hafnium tantalum carbide (Hf3TaC4) (Cmmm, #65); r²SCAN; interband ε_2 at 0.5 eV 6.2; interband ε_2 at 0.75 eV 7.9; interband ε_2 at 1 eV 7.0; interband ε_2 at 1.25 eV 6.1; interband ε_2 at 1.5 eV 5.8; interband ε_2 at 2 eV 7.8
hexagonal WC (P-6m2, #187); r²SCAN; interband ε_2 at 3 eV 21; interband ε_2 at 5 eV 16
Sc2ON (C2/c); r²SCAN; interband ε_2 at 3 eV 0.59; interband ε_2 at 5 eV 2.8
intermetallic LaNi4Zn (Cmmm, #65); r²SCAN; interband ε_2 at 3 eV 11; interband ε_2 at 5 eV 7.4
Yb3SbIBr2 (P4/mmm, #123); r2SCAN+rVV10; interband ε_2 at 3 eV 3.5; interband ε_2 at 5 eV 4.2
intermetallic Ta5Ga4 (P63/mcm, #193); r²SCAN; interband ε_2 at 0.5 eV 60; interband ε_2 at 0.75 eV 44; interband ε_2 at 1 eV 36; interband ε_2 at 1.25 eV 33; interband ε_2 at 1.5 eV 29; interband ε_2 at 2 eV 22
strontium zinc arsenide (SrZnAs2) (Pnma, #62); r²SCAN; interband ε_2 at 0.5 eV 8.2; interband ε_2 at 0.75 eV 7.5; interband ε_2 at 1 eV 7.2; interband ε_2 at 1.25 eV 7.0; interband ε_2 at 1.5 eV 6.2; interband ε_2 at 2 eV 5.1
zirconium titanium indium boride (ZrTi2InB) (P4/mmm, #123); r²SCAN; interband ε_2 at 0.5 eV 36; interband ε_2 at 0.75 eV 19; interband ε_2 at 1 eV 12; interband ε_2 at 1.25 eV 12; interband ε_2 at 1.5 eV 19; interband ε_2 at 2 eV 23
intermetallic ScHf2Rh5 (Pbam, #55); r²SCAN; interband ε_2 at 0.5 eV 64; interband ε_2 at 0.75 eV 38; interband ε_2 at 1 eV 32; interband ε_2 at 1.25 eV 31; interband ε_2 at 1.5 eV 29; interband ε_2 at 2 eV 23
strontium rhodium iridium nitride (Sr2RhIrN2) (Pmmm, #47); r²SCAN; interband ε_2 at 3 eV 9.3; interband ε_2 at 5 eV 3.2
TaSbSe4 (C2/m, #12); r2SCAN+rVV10; interband ε_2 at 0.5 eV 7.3; interband ε_2 at 0.75 eV 11; interband ε_2 at 1 eV 17; interband ε_2 at 1.25 eV 23; interband ε_2 at 1.5 eV 17; interband ε_2 at 2 eV 8.0
titanium copper hydride (Ti2CuH2) (I4/mmm, #139); r²SCAN; interband ε_2 at 3 eV 9.4; interband ε_2 at 5 eV 5.5